Calculated properties

Ca2PtAuP2 in P-6m2, no. 187 | DFT (PBEsol) | electronic DOS in a window of about ±0.2 eV centered on the Fermi energy: 0.272 states/eV per atom
HfWSSe3 in P3m1, no. 156 | r2SCAN+rVV10 | electronic DOS in a window of about ±0.2 eV centered on the Fermi energy: 0.200 states/eV per atom
InGaTe in P3m1, no. 156, under uniaxial strain of -1% in the [0001] direction | HISS+SOC | electronic DOS in a window of about ±0.2 eV centered on the Fermi energy: 0.232 states/eV per atom | average band velocity magnitude at EF: 7.777 10⁵ m/s | total energy per atom referenced to zero strain: 0.178 meV atom⁻¹ | uniaxial stress (+ tensile, − compressive): -0.187 GPa
HfSeTe in P-3m1, no. 164 | r2SCAN+rVV10 | electronic DOS in a window of about ±0.2 eV centered on the Fermi energy: 0.205 states/eV per atom
Mg3Rh2PtIn3 in P-62m | DFT (LDA) | electronic DOS in a window of about ±0.2 eV centered on the Fermi energy: 0.453 states/eV per atom
ZrNb2N in P4/nmm | DFT (r2SCAN) | electronic DOS in a window of about ±0.2 eV centered on the Fermi energy: 0.679 states/eV per atom
MoNi3 in Pmmn | optPBE-vdW | electronic DOS in a window of about ±0.2 eV centered on the Fermi energy: 0.814 states/eV per atom
TiMo2S4Se2 in P-3m1, no. 164 | DFT (LDA) | electronic DOS in a window of about ±0.2 eV centered on the Fermi energy: 0.463 states/eV per atom
YScPtPd in F-43m, no. 216 | DFT (r2SCAN) | electronic DOS in a window of about ±0.2 eV centered on the Fermi energy: 0.558 states/eV per atom | average band velocity magnitude at EF: 6.507 10⁵ m/s
ZrNiCu4 in F-43m, no. 216 | OFR2 | electronic DOS in a window of about ±0.2 eV centered on the Fermi energy: 0.430 states/eV per atom
Pb2Si in P3m1 | MS0 | electronic DOS in a window of about ±0.2 eV centered on the Fermi energy: 0.169 states/eV per atom
LaPd3Si in P4mm, no. 99 | revTPSS | electronic DOS in a window of about ±0.2 eV centered on the Fermi energy: 0.594 states/eV per atom
W2GaC in R3m, no. 160, in the V2GaC lattice | hybrid DFT (HSE06) | electronic DOS in a window of about ±0.2 eV centered on the Fermi energy: 0.386 states/eV per atom | average band velocity magnitude at EF: 5.268 10⁵ m/s
L12 Pt3In, +1.6% isotropic strain within the (111) plane | DFT (r2SCAN) | electronic DOS in a window of about ±0.2 eV centered on the Fermi energy: 0.722 states/eV per atom | average band velocity magnitude at EF: 4.143 10⁵ m/s | total energy per atom referenced to zero strain: 7.825 meV atom⁻¹ | average in-plane stress (σxx + σyy)/2 (tensile > 0): 4.706 GPa
Ti4Co3Cu in Pmmm, no. 47 | PBEsol+SOC | electronic DOS in a window of about ±0.2 eV centered on the Fermi energy: 1.090 states/eV per atom | maximum absolute local orbital moment: 0.029 μB
Ag3Al5 in P4mm, no. 99 | hybrid DFT (HSE06) | electronic DOS in a window of about ±0.2 eV centered on the Fermi energy: 0.243 states/eV per atom
Zr2VAl3 in R-3m, no. 166, uniaxial [0001] strain of +2.4%, laterally clamped | TM | electronic DOS in a window of about ±0.2 eV centered on the Fermi energy: 0.868 states/eV per atom | spin polarisation near the Fermi level: -7.15 % | largest on-site spin moment: 0.722 μB
MgAgSe2O6 in C2/m, +2.4% uniaxial strain along [100] | SCAN | electronic DOS in a window of about ±0.2 eV centered on the Fermi energy: 0.230 states/eV per atom
NiSn in P63/mmc, no. 194 | SOGGA | electronic DOS in a window of about ±0.2 eV centered on the Fermi energy: 0.517 states/eV per atom | average band velocity magnitude at EF: 6.982 10⁵ m/s
Ir2Cu5 in C2/m, no. 12 | HISS | electronic DOS in a window of about ±0.2 eV centered on the Fermi energy: 0.397 states/eV per atom
hcp Ir in P63/mmc, +3.6% biaxial strain in the (11-20) plane | hybrid DFT (HSE06) | electronic DOS in a window of about ±0.2 eV centered on the Fermi energy: 1.020 states/eV per atom | average band velocity magnitude at EF: 6.226 10⁵ m/s | total energy per atom referenced to zero strain: 81.31 meV atom⁻¹ | average in-plane stress (σxx + σyy)/2 (tensile > 0): 24.14 GPa
In2GeS in R-3m, no. 166 | r2SCAN-L | electronic DOS in a window of about ±0.2 eV centered on the Fermi energy: 0.419 states/eV per atom | average band velocity magnitude at EF: 7.560 10⁵ m/s
B3N2As in P3m1, no. 156 | SCAN | electronic DOS in a window of about ±0.2 eV centered on the Fermi energy: 0.073 states/eV per atom
NbIrLi in P-62m, no. 189 | HSE12s (remark: doubtful) | electronic DOS in a window of about ±0.2 eV centered on the Fermi energy: 0.643 states/eV per atom